DFT results

15R-SiC [R3m] / PBE / mean electron effective mass 0.35 electron masses [lab value: electron mass 1 m_e (15R)]